DFT results

We ran PBE+D3(BJ) on the point defect Br_S (site 2 of 3) in ordered SnS1.5Se0.5 (space group P3m1, #156) (biaxial ε∥ = -1% on (0001), 8.33% Br) and found that its lattice constant a is 3.669 Å, its lattice constant c is 12.02 Å, its mean distance from the doped site to its 3 nearest neighbours is 2.851 Å and its change in volume per atom is 1.956 %.
When Sc substituting for Zr in HfZrSnSe6 (space group P3m1) (1 in 4) is calculated with PBE+D3(BJ), the lattice constant a is 3.768 Å, the lattice constant c is 18.00 Å, the mean distance from the doped site to its 6 nearest neighbours is 2.690 Å and the change in volume per atom is -0.979 %.
In the lab, ZnO (wurtzite, P63mc) shows an electron affinity of 4.35 eV. When the rock-salt zinc oxide(110) surface (d_slab = 6.1 Å) is calculated with BLYP+D3, the electron affinity is 4.75 eV.
We ran optB88-vdW on the point defect S_N in B1 hafnium nitride (substituted fraction x = 1/16) (remark: doubtful: it includes the strain energy of another functional's geometry) and found that its substitution energy is 3.37 eV.
When a sheet of BiAlS3 (space group P3m1) (3 layers) is calculated with DFT (LDA), the cleavage energy is 0.32 J/m².
When the PbSiGe2(11-20) surface (space group P3m1, #156) (d_slab = 6.2 Å) is calculated with optB88-vdW, the surface energy is 0.55 J/m².
We ran r²SCAN+D3(BJ) on ordered AlAs0.75P0.25 (space group P-43m, #215) (remark: doubtful: it includes the strain energy of another functional's geometry) and found that its formation energy is -0.63 eV per atom.
When Cu4Pt (space group Immm, #71) is calculated with DFT-r2SCAN, the density of states within about 0.4 eV of the Fermi level is 0.347 states/eV per atom.
When Cd3S2Se (space group Imm2) is calculated with PET-OMAD-S (machine-learned potential), the volume is 25.8 Å³ per atom.
When the (001) face of indium(I) chloride (InCl) (space group Cmcm, #63) (d_slab = 11.2 Å) is calculated with DFT-PBE, the ionization potential is 5.06 eV.
We ran DFT-PBEsol on the neutral point defect V_Te in a sheet of ordered PtSe1.5Te0.5 (24-atom supercell, elemental reference states) and found that its formation energy is 1.97 eV.
When Zn2SnSiN4 (space group Pc) is calculated with PET-OMAD-S (machine-learned potential), the shear modulus (Hill average) is 77.15 GPa, the Young's modulus (Hill average) is 200.4 GPa and the highest zone-centre vibration of the computed cell is 816.8 cm⁻¹.